Simulation summary

With r²SCAN, we obtain for Sr2BN2H (space group Pnma) an energy above the convex hull of 0.0 meV atom⁻¹, an E_coh per atom of 4.76 eV atom⁻¹ and a theoretical density of 3.62 g/cm³.
With r²SCAN, we obtain for Zr2PdSi2 (space group C2/m) a 11 component of the elastic stiffness tensor in Voigt notation of 257 GPa, a 12 component of the elastic stiffness tensor in Voigt notation of 135 GPa, a 13 component of the elastic stiffness tensor in Voigt notation of 91.3 GPa, a 22 component of the elastic stiffness tensor in Voigt notation of 233 GPa, a 23 component of the elastic stiffness tensor in Voigt notation of 115 GPa and a 33 component of the elastic stiffness tensor in Voigt notation of 278 GPa.
Calculations on CsAuTe3 (space group C2/c) with r2SCAN+rVV10 yield a me* (5° from [101]) of 0.27 m_0, an effective electron mass in the b direction of 0.84 m_0 and a me* (2° from [10−1]) of 1.4 m_0.
Calculations on CaNi2Zn3 (space group P6/mmm) with r²SCAN yield an imaginary dielectric function ε2 (interband only) at 3 eV of 11 and an imaginary dielectric function ε2 (interband only) at 5 eV of 4.0.
With r²SCAN, we obtain for YHfSbO6 (space group P-31c) an energy separation between the two highest valence bands of 0.00 eV.
With r²SCAN, we obtain for Na2YPaS4 (space group P2/m) a DOS at the Fermi level of 0.20 per eV per atom.
With r²SCAN, we obtain for La5CS4 (space group I4/m) an occupied S 3p band center relative to the Fermi level of -4.47 eV.
With r²SCAN, we obtain for EuLuF5 (space group C2/c) an energy above the convex hull of 0.0 meV atom⁻¹, an E_coh per atom of 5.84 eV atom⁻¹ and a theoretical density of 7.57 g/cm³.
With r²SCAN, we obtain for V2CoPt9 (space group P4/mmm) an E_f of -0.4 eV atom⁻¹.
Calculations on Ba2YbReO6 (space group Fm-3m) with r²SCAN yield an unscreened Drude ħω_p of 1.61 eV, a lowest plasmon energy ħω_pl of 1.13 eV, a transparency bandwidth above the plasmon resonance of 0.00 eV, a solar absorptance of an opaque sample of 81 %, a T_lum (film thickness 10 nm) of 93 % and an avg. Im ε_inter for λ from 800 to 2500 nm of 4.3.
Calculations on MgAgSn (space group F-43m) with r²SCAN yield a nearest-neighbour Ag–Sn distance of 2.81 Å and a nearest-neighbour Mg–Ag distance of 2.81 Å.
Calculations on Ag5Au (space group Cmmm) with r²SCAN yield an average Bader volume per Ag atom of 16.8 Å³ and an average Bader volume per Au atom of 19.9 Å³.
Calculations on La2ZnGa7 (space group P-4m2) with r²SCAN yield an electric field gradient Vzz at La of 4.21 ×10²¹ V/m², an EFG asymmetry parameter η at the La site of 0.47, a magnitude of the La quadrupole coupling constant of 21.0 MHz, a highest pure quadrupole resonance frequency of lanthanum of 4.39 MHz, an electric field gradient Vzz at Zn of -4.38 ×10²¹ V/m² and an EFG asymmetry parameter η at the Zn site of 0.00.
Calculations on SrYInBr6 (space group P-31c) with r2SCAN+rVV10 yield an electron effective mass m* of 1.40 m_0.
Calculations on Y6Co2Sn (space group Immm) with r²SCAN yield a μ0M of 0.009 T and a degree of spin polarisation at the Fermi energy of 13 %.
With r²SCAN, we obtain for KBaVO4 (space group Pnma) a m*h,∥c of 3.6 m_0, a m*h,b of 4.3 m_0 and a m*h,a of 5.3 m_0.